We ran PBEsol on the (010) monoclinic ordered Sn0.5Ge0.25Si0.25 surface (Cm, no. 8) (5.5 Å slab) and found that its WF is 4.2 eV.
When the (110) surface of NiCuAl2 (P4/mmm) (8.2 Å film) is calculated with PBEsol (remark: doubtful), the N(E) within ~0.2 eV of EF is 0.365 states/eV per atom.
We ran rVV10 on the (010) orthorhombic CdMg2O3 surface (Immm, no. 71) (8.9 Å slab) (remark: doubtful: it includes the strain energy of another functional's geometry) and found that its specific surface energy is 0.8 J/m^2.
We ran PBE on monoclinic Al3In3Sb2P2As2 (Cm, no. 8) (remark: doubtful: it includes the strain energy of another functional's geometry) and found that its mixing energy relative to In3Al3P4As2 and In3Al3Sb4As2 in the Cm structure is 9.315 meV per atom.
When the (101) tetragonal TlNi2Se2 surface (I4/mmm, no. 139) (11.0 Å slab) is calculated with PBEsol, the WF is 4.9 eV.
We ran WC on a (001) film of Cu6Ni (slab thickness ca. 8 Å, Miller indices {311} in the underlying cubic lattice, Ru substitution at the outermost Cu positions) and found that its N(E) within ~0.2 eV of EF is 1.339 states/eV per atom, its spin polarization P close to the Fermi level is -25.06 % and its largest local magnetic moment (spin contribution) is 0.451 μ_B.
When the (11-20) trigonal GaBP2 surface (P3m1, no. 156) (5.2 Å slab) is calculated with PBEsol, the ⟨dNN⟩ is 2.026 angstrom, the slab thickness between the outermost nuclei is 4.052 angstrom and the separation of the closest pair of atoms is 1.895 angstrom.
We ran r2SCAN+rVV10 on a neutral In-on-S antisite (site 1 of 2) in In4TeSeS2 (P3m1) (32-atom cell) (remark: doubtful: the moment doesn't fit the electron count, so bands are partly filled on this k-mesh) and found that its total spin magnetic moment of the cell is 0.556 μ_B and its largest local magnetic moment (spin contribution) is 0.067 μ_B.
When the (101) tetragonal Ti2YS4I surface (P4/mmm, no. 123) (8.3 Å slab) is calculated with PBEsol, the specific surface energy is 0.1 J/m^2.
We ran PET-OMAD-S (machine-learned potential) on a sulfur dopant on a nitrogen site (S_N) in cubic Ga4PN3 (P-43m, no. 215) (substitution level 1/12) and found that its substitution energy is -0.5 eV.
We ran HSE06+D3(BJ) on the (110) B1 strontium telluride surface (14.0 Å slab) and found that its ionization potential is 4.6 eV.
When the (100) orthorhombic HfSnO4 surface (Cmmm, no. 65) (10.2 Å slab) is calculated with LDA, the theoretical Eg^dir is 1.172 eV.
We ran PBE on the (101) tetragonal NiCoSi4 surface (P4/mmm, no. 123) (12.3 Å slab) and found that its WF is 4.9 eV.
We ran MS2 on the (11-20) trigonal AlBNP surface (P3m1, no. 156) (6.3 Å slab) and found that its conduction band minimum below the vacuum level is 3.2 eV.
We ran r2SCAN on ZnCd2WN4 (Pc) and found that its average bond length from Zn to its 4 closest atoms is 2.032 angstrom and its average bond length from Cd to its 4 closest atoms is 2.272 angstrom.
When a neutral C vacancy (next to 5 Nb and 1 Ti) in TiTaNb2C4 (P4mm) (32-atom cell) is calculated with r2SCAN+rVV10+SOC, the N(E) within ~0.4 eV of EF is 0.323 states/eV per atom.
We ran MACE-MPA-0 (machine-learned potential) on a neutral rhodium vacancy defect (Vac_Rh) in tetragonal RhAl2 (P4/mmm, no. 123) (24-atom supercell, Al-rich conditions) and found that its energy of formation is 0.7 eV.
When orthorhombic GeTi2VO8 (Cmm2, no. 35) is calculated with LDA, the largest local magnetic moment (spin contribution) is 0.952 μ_B.
When the (110) surface of fluorite CdF2 (Fm-3m) (11.2 Å film) is calculated with WC (remark: doubtful: it includes the strain energy of another functional's geometry), the specific surface energy is 0.5 J/m^2.
We ran LDA on the (001) surface of GeSi2 (C2/m) (13.5 Å film, hydrogen-capped) and found that its conduction band minimum below the vacuum level is 3.6 eV.
We ran PBE on the (010) monoclinic GaAlSc4N6 surface (C2/m, no. 12) (9.2 Å slab) and found that its theoretical Eg^dir is 1.080 eV.
We ran PET-MAD-S 1.6 (machine-learned potential) on a neutral P-on-Y antisite (site 3 of 3) in Y3Sc2InP6 (P3m1) (48-atom cell, from the pure elements) and found that its energy of formation is 4.6 eV.
We ran r2SCAN on a neutral titanium vacancy defect (Vac_Ti) in tetragonal titanium diantimonide (I4/mcm, no. 140) (24 atoms per supercell) and found that its average displacement of first-nearest-neighbor atoms away from the defect site is 0.028 angstrom and its greatest distance moved by any host atom is 0.092 angstrom.
When tetragonal Al2Ga2InAs5 (I-4m2, no. 119) is calculated with revPBE+D3(BJ), the theoretical band-gap energy is 0.7 eV.
When rhombohedral ordered Mg0.2Zn0.8S (R3m, no. 160) is calculated with PET-OMat-S (machine-learned potential), the modulus of rigidity (Hill average) is 30.07 GPa, the VRH-averaged elastic modulus E is 78.33 GPa, the elastic stiffness c11 is 109.8 GPa, the elastic stiffness c12 is 49.09 GPa, the elastic stiffness c13 is 38.25 GPa and the elastic stiffness c33 is 124.6 GPa.
We ran PBEsol on a neutral oxygen vacancy defect (Vac_O) in corundum-type gallium oxide (40-atom supercell, O-rich conditions) and found that its energy of formation is 4.8 eV.
When the (0001) trigonal HfCu2P2 surface (P-3m1, no. 164) (6.1 Å slab) is calculated with PBE, the N(E) within ~0.2 eV of EF is 0.193 states/eV per atom.
When a sheet of trigonal GaInSSe (P3m1, no. 156) (4-layer) is calculated with optB88-vdW (remark: doubtful), the conduction band minimum below the vacuum level is 4.8 eV.
We ran PBE+D3 on CdMg4ZnO6 (P1) and found that its harmonic mean of the directional hole effective masses is 1.153 m0.
We ran LDA on a neutral N vacancy (site 4 of 6) in GaAlN2 (Cm) (36-atom cell) (remark: doubtful) and found that its total spin magnetic moment of the cell is 0.389 μ_B and its largest local magnetic moment (spin contribution) is 0.134 μ_B.
We ran PBEsol on monoclinic AlGa2InAs4 (Cm, no. 8) and found that its average volume per atom is 24 Å³/atom.
When the (100) surface of LaRhGe3 (I4mm) (6.6 Å film) is calculated with r2SCAN, the WF is 4.0 eV.